[HSE06@PBE] bismuth indate (space group Pnma), +3% biaxial strain parallel to (001): calculated band gap = 3.36 eV
[PW91] WTe2, sheet: calculated band gap = 1.05 eV
[DFT (PBEsol)] InBN2 (space group P3m1): calculated band gap = 0.81 eV
[PBE+D3(BJ)] zinc monoxide: calculated band gap = 0.76 eV; vs experimental value: band gap = 3.37 eV (wurtzite, bulk)